Within DFT (r2SCAN), N at the Σ9 (221)[1-10] symmetric tilt grain boundary in fcc Rh (one solute atom per 0.87 nm²) (remark: this method missed its lab check) is found to have an energy change on moving the solute from an interstitial site in bulk Rh to the most stable segregation site of -1.09 eV.